First-principles data

Compound & Space group & System & Functional & Remark & Result \\
\hline
MnVSiO4 & Imma & temperature: 300, mass of: Mn, mass: 24.3 & Boltzmann equation in r²SCAN+U, with Mn's mass set to 24.3 & without scattering by spins & κ$_l$,avg (300 K, BTE, r2SCAN+U, mass of one element modified) 18.87 W/m-K; κ$_L$ along the highest-κ$_L$ direction with one element's mass modified (BTE, r²SCAN+U, 300 K) 19.79 W/m-K; smallest principal value of the lattice thermal conductivity tensor at 300 K from the Boltzmann transport equation with r²SCAN+U and a modified mass for one element 17.18 W/m-K; κ$_L$,max/κ$_L$,min at 300 K with the mass of one element modified (r²SCAN+U, BTE) 1.15; directionally averaged lattice thermal conductivity of the isotopically pure crystal at 300 K from the Boltzmann transport equation using r²SCAN+U, with an altered atomic mass for one element 18.90 W/m-K; a-axis phonon thermal conductivity κ$_{ph}$ at T = 300 K (Boltzmann transport, r2SCAN with Hubbard U, one element's mass artificially changed) 19.63 W/m-K \\
Ni2VO4F & P21/c & temperature: 300, mass of: V, mass: 74.9 & Boltzmann equation in r²SCAN+U, with V's mass set to 74.9 & without scattering by spins & κ$_l$,avg (300 K, BTE, r2SCAN+U, mass of one element modified) 6.52 W/m-K; κ$_L$ along the highest-κ$_L$ direction with one element's mass modified (BTE, r²SCAN+U, 300 K) 8.04 W/m-K; smallest principal value of the lattice thermal conductivity tensor at 300 K from the Boltzmann transport equation with r²SCAN+U and a modified mass for one element 5.16 W/m-K; κ$_L$,max/κ$_L$,min at 300 K with the mass of one element modified (r²SCAN+U, BTE) 1.56; directionally averaged lattice thermal conductivity of the isotopically pure crystal at 300 K from the Boltzmann transport equation using r²SCAN+U, with an altered atomic mass for one element 6.56 W/m-K; a-axis phonon thermal conductivity κ$_{ph}$ at T = 300 K (Boltzmann transport, r2SCAN with Hubbard U, one element's mass artificially changed) 6.37 W/m-K \\
aluminum molybdenum oxide (AlMoO$_3$) & R3c & temperature: 300, mass of: Al, mass: 96.0 & Boltzmann equation in r²SCAN+U, with Al's mass set to 96 & without scattering by spins & κ$_l$,avg (300 K, BTE, r2SCAN+U, mass of one element modified) 11.80 W/m-K; κ$_L$ along the highest-κ$_L$ direction with one element's mass modified (BTE, r²SCAN+U, 300 K) 12.91 W/m-K; smallest principal value of the lattice thermal conductivity tensor at 300 K from the Boltzmann transport equation with r²SCAN+U and a modified mass for one element 11.25 W/m-K; κ$_L$,max/κ$_L$,min at 300 K with the mass of one element modified (r²SCAN+U, BTE) 1.15; directionally averaged lattice thermal conductivity of the isotopically pure crystal at 300 K from the Boltzmann transport equation using r²SCAN+U, with an altered atomic mass for one element 11.94 W/m-K; a-axis phonon thermal conductivity κ$_{ph}$ at T = 300 K (Boltzmann transport, r2SCAN with Hubbard U, one element's mass artificially changed) 11.25 W/m-K \\
cadmium nickel platinum oxide (CdNiPtO$_4$) & P4$_1$22 & temperature: 300, grain: 50, mass of: Cd, mass: 200.6 & Boltzmann equation in r²SCAN+U, with Cd's mass set to 200.6 & without scattering by spins & κ$_l$,avg (300 K, BTE, r2SCAN+U, mass of one element modified) 10.79 W/m-K; κ$_L$ along the highest-κ$_L$ direction with one element's mass modified (BTE, r²SCAN+U, 300 K) 12.14 W/m-K; smallest principal value of the lattice thermal conductivity tensor at 300 K from the Boltzmann transport equation with r²SCAN+U and a modified mass for one element 10.11 W/m-K; κ$_L$,max/κ$_L$,min at 300 K with the mass of one element modified (r²SCAN+U, BTE) 1.20; directionally averaged lattice thermal conductivity of the isotopically pure crystal at 300 K from the Boltzmann transport equation using r²SCAN+U, with an altered atomic mass for one element 11.02 W/m-K; a-axis phonon thermal conductivity κ$_{ph}$ at T = 300 K (Boltzmann transport, r2SCAN with Hubbard U, one element's mass artificially changed) 10.11 W/m-K \\
magnesium nickel manganese fluoride (MgNiMnF$_6$) & P4$_2$nm & temperature: 300, mass of: Mg, mass: 57.0 & Boltzmann equation in r²SCAN+U, with Mg's mass set to 57 & without scattering by spins & κ$_l$,avg (300 K, BTE, r2SCAN+U, mass of one element modified) 8.85 W/m-K; κ$_L$ along the highest-κ$_L$ direction with one element's mass modified (BTE, r²SCAN+U, 300 K) 10.88 W/m-K; smallest principal value of the lattice thermal conductivity tensor at 300 K from the Boltzmann transport equation with r²SCAN+U and a modified mass for one element 7.84 W/m-K; κ$_L$,max/κ$_L$,min at 300 K with the mass of one element modified (r²SCAN+U, BTE) 1.39; directionally averaged lattice thermal conductivity of the isotopically pure crystal at 300 K from the Boltzmann transport equation using r²SCAN+U, with an altered atomic mass for one element 8.95 W/m-K; a-axis phonon thermal conductivity κ$_{ph}$ at T = 300 K (Boltzmann transport, r2SCAN with Hubbard U, one element's mass artificially changed) 7.84 W/m-K \\
calcium thorium vanadium oxide (CaThV$_2$O$_8$) & I$\bar{4}$ & temperature: 300, mass of: Ca, mass: 232.0 & Boltzmann equation in r²SCAN+U, with Ca's mass set to 232 & - & κ$_l$,avg (300 K, BTE, r2SCAN+U, mass of one element modified) 3.63 W/m-K; κ$_L$ along the highest-κ$_L$ direction with one element's mass modified (BTE, r²SCAN+U, 300 K) 3.94 W/m-K; smallest principal value of the lattice thermal conductivity tensor at 300 K from the Boltzmann transport equation with r²SCAN+U and a modified mass for one element 3.02 W/m-K; κ$_L$,max/κ$_L$,min at 300 K with the mass of one element modified (r²SCAN+U, BTE) 1.30; directionally averaged lattice thermal conductivity of the isotopically pure crystal at 300 K from the Boltzmann transport equation using r²SCAN+U, with an altered atomic mass for one element 3.65 W/m-K; mean relative phonon linewidth at 300 K (BTE, r2SCAN+U, one element's mass changed) 2.12 % \\
copper magnesium tantalum oxide (Cu$_4$MgTa$_3$O$_{12}$) & R3 & temperature: 300, mass of: Mg, mass: 65.4 & Boltzmann equation in r²SCAN+U, with Mg's mass set to 65.4 & without scattering by spins & κ$_l$,avg (300 K, BTE, r2SCAN+U, mass of one element modified) 4.51 W/m-K; κ$_L$ along the highest-κ$_L$ direction with one element's mass modified (BTE, r²SCAN+U, 300 K) 4.65 W/m-K; smallest principal value of the lattice thermal conductivity tensor at 300 K from the Boltzmann transport equation with r²SCAN+U and a modified mass for one element 4.45 W/m-K; κ$_L$,max/κ$_L$,min at 300 K with the mass of one element modified (r²SCAN+U, BTE) 1.04; directionally averaged lattice thermal conductivity of the isotopically pure crystal at 300 K from the Boltzmann transport equation using r²SCAN+U, with an altered atomic mass for one element 4.54 W/m-K; a-axis phonon thermal conductivity κ$_{ph}$ at T = 300 K (Boltzmann transport, r2SCAN with Hubbard U, one element's mass artificially changed) 4.45 W/m-K \\
tantalum vanadium oxide (Ta$_2$VO$_6$) & P4$_2$/mnm & temperature: 300, grain: 50, mass of: Ta, mass: 51.0 & Boltzmann equation in r²SCAN+U, with Ta's mass set to 51 & without scattering by spins & κ$_l$,avg (300 K, BTE, r2SCAN+U, mass of one element modified) 10.95 W/m-K; κ$_L$ along the highest-κ$_L$ direction with one element's mass modified (BTE, r²SCAN+U, 300 K) 11.11 W/m-K; smallest principal value of the lattice thermal conductivity tensor at 300 K from the Boltzmann transport equation with r²SCAN+U and a modified mass for one element 10.65 W/m-K; κ$_L$,max/κ$_L$,min at 300 K with the mass of one element modified (r²SCAN+U, BTE) 1.04; directionally averaged lattice thermal conductivity of the isotopically pure crystal at 300 K from the Boltzmann transport equation using r²SCAN+U, with an altered atomic mass for one element 10.97 W/m-K; a-axis phonon thermal conductivity κ$_{ph}$ at T = 300 K (Boltzmann transport, r2SCAN with Hubbard U, one element's mass artificially changed) 11.11 W/m-K \\
AlCrO2(OH)2 & Pm & temperature: 300, grain: 20, mass of: Al, mass: 52.0 & Boltzmann equation in r²SCAN+U, with Al's mass set to 52 & without scattering by spins & κ$_l$,avg (300 K, BTE, r2SCAN+U, mass of one element modified) 28.03 W/m-K; κ$_L$ along the highest-κ$_L$ direction with one element's mass modified (BTE, r²SCAN+U, 300 K) 33.50 W/m-K; smallest principal value of the lattice thermal conductivity tensor at 300 K from the Boltzmann transport equation with r²SCAN+U and a modified mass for one element 23.19 W/m-K; κ$_L$,max/κ$_L$,min at 300 K with the mass of one element modified (r²SCAN+U, BTE) 1.44; directionally averaged lattice thermal conductivity of the isotopically pure crystal at 300 K from the Boltzmann transport equation using r²SCAN+U, with an altered atomic mass for one element 28.17 W/m-K; a-axis phonon thermal conductivity κ$_{ph}$ at T = 300 K (Boltzmann transport, r2SCAN with Hubbard U, one element's mass artificially changed) 27.35 W/m-K \\